r2SCAN with spin–orbit coupling predicts that cubic FrY3F10 [Fm-3m] has an electronic band gap at the r2SCAN+SOC level of 7.29 eV.
r2SCAN+rVV10 gives AgCuCdSiTe4 [I-4] an electron effective mass for density of states calculations of 0.10 m0, an effective density of states in the conduction band at room temperature of 8e+17 per cm³, an energy separation to the next conduction band of 0.89 eV, a mh* of 0.50 m0, a hole DOS mass mdh of 1.1 m0 and an effective density of states at the valence band edge at room temperature of 3e+19 per cm³.